Simulation summary

At the HSE06 hybrid DFT level, a neutral platinum monovacancy (VPt) in LaRh2PtB (P4/mmm) (30-atom cell, from the pure elements) (remark: doubtful: it includes the strain energy of another functional's geometry) shows a formation energy of 1.55 eV.

According to HSE06 hybrid DFT, the (100) surface plane of alpha-uranium disilicide (3.8 Å film) has a calculated band gap of 0.00 eV.